Q: What does r2SCAN+rVV10 give for the (110) surface of tetragonal RuIr₄Co₃ [P4/mmm] (t_film = 9.3 Å) (remark: doubtful: it includes the strain energy of another functional's geometry)?
A: The surface energy σ is 3.21 J/m².

Q: What does r2SCAN+SOC give for the (001) surface of tetragonal CaMgIn [P4/nmm] (t_film = 16.4 Å) (remark: doubtful: it includes the strain energy of another functional's geometry)?
A: The surface energy σ is 0.51 J/m².

As measured, V (bcc, Im-3m) has a mean surface energy of 2.5 J/m².
Task: estimate the r2SCAN meta-GGA result for the (111) surface of cubic vanadium [Im3̄m] (t_film = 16.2 Å).
Answer: surface energy σ 2.97 J/m²

Q: What does WC give for the (11-20) surface of Zr2N2S [P-3m1] (3.6 Å film) (remark: doubtful: it includes the strain energy of another functional's geometry)?
A: The surface energy σ is 1.65 J/m².

Q: What does PET-OMAD-S (machine-learned potential) give for the (100) surface of tetragonal SrPdCuGe₂ [I4̄m2] (t_film = 4.3 Å)?
A: The surface energy σ is 0.94 J/m².

Q: What does HSE06 hybrid DFT give for the (100) surface of tetragonal MgLaPdSi₂ [I4̄m2] (t_film = 8.3 Å) (remark: doubtful: it includes the strain energy of another functional's geometry)?
A: The surface energy σ is 1.49 J/m².

Q: What does DFT (PBEsol) give for the (001) surface of orthorhombic BaZnSe₂ [Pnma] (t_film = 22.8 Å)?
A: The surface energy σ is 0.53 J/m².

Task: estimate the MEAM (force field) result for the (101) surface of tetragonal Mn₈Co [I4/mmm] (t_film = 9.4 Å).
Answer: surface energy σ 1.61 J/m²

Q: What does r2SCAN meta-GGA give for the (101̄1) surface of rhombohedral Mn₃Ge₂ [R3̄m] (t_film = 4.2 Å) (remark: doubtful)?
A: The surface energy σ is 1.10 J/m².

Task: estimate the DFT-LDA result for the (10-10) surface of Sc6MnAs2 [P-62m] (18.7 Å film) (remark: doubtful: it includes the strain energy of another functional's geometry).
Answer: surface energy σ 1.25 J/m²

Task: estimate the DFT (PBEsol) result for the (101̄0) surface of hexagonal tin arsenide [P6₃/mmc] (t_film = 6.9 Å).
Answer: surface energy σ 0.54 J/m²

Task: estimate the PET-OMAD-S (machine-learned potential) result for the (010) surface of SrGaSb [Pnma] (9.7 Å film).
Answer: surface energy σ 0.68 J/m²

Q: What does HSE06 hybrid DFT give for the (100) surface of HfRhAl [Pnma] (12.6 Å film) (remark: doubtful: it includes the strain energy of another functional's geometry)?
A: The surface energy σ is 2.04 J/m².

Task: estimate the r2SCAN+D4 result for the (110) surface of RbLiZnO2 [C2/m] (12.7 Å film).
Answer: surface energy σ 1.03 J/m²

Q: What does SevenNet-0 (machine-learned potential) give for the (110) surface of PdAsO4 [I41md] (6.9 Å film)?
A: The surface energy σ is 0.33 J/m².

Task: estimate the HSE12s+SOC result for the (100) surface of BaCuBSe3 [C2/m] (10.3 Å film) (remark: doubtful: it includes the strain energy of another functional's geometry).
Answer: surface energy σ 0.30 J/m²